Simulation summary

nickel monoaluminide (NiAl) (space group Pm$\bar{3}$m, No. 221), [1$\bar{1}$1] step on the (110) surface, unreconstructed monatomic step, vicinal (6 5 $\bar{1}$) surface, terrace width 12.9 Å, averaged over Ni atoms with coordination number 10 (cutoff 2.98 Å) by PBEsol → outward relaxation perpendicular to the vicinal surface relative to the bulk-terminated position -0.12 angstrom, average relative bond-length change Δd/d$_{bulk}$ -1.6 %, ε$_{d}$ − E$_{F}$ (occupied states only) -1.98 eV